Simulation summary

Ir2Si-terminated MnP-type IrSi(101) / 7.3 O atoms per nm² / Ir2Si-terminated MnP-type IrSi(101) junction, listed from the bottom up, close-packed rows parallel, the two leads aligned
functional: RPBE
remark: the same calculation in r2SCAN missed its lab check; an idealized interface; a lower structure may exist
work of separation for the easiest cleavage plane: 2.26 J m⁻²